Computed values

Calculations on SrAu4Sn (space group No. 216) with BEEF-vdW yield a formation enthalpy of -0.40 eV per atom.
With DFT (LDA), we obtain for Nb2CoSb (space group No. 11) (remark: doubtful: it includes the strain energy of another functional's geometry) a formation enthalpy of -0.14 eV per atom.
Calculations on InNbO4 (indium orthoniobate) (space group No. 2) with BEEF-vdW (remark: doubtful: it includes the strain energy of another functional's geometry) yield a formation enthalpy of -2.20 eV per atom.
Calculations on wurtzite-stannite CZGeS (space group No. 31) with DFT-HSE06 yield a formation enthalpy of -0.57 eV per atom.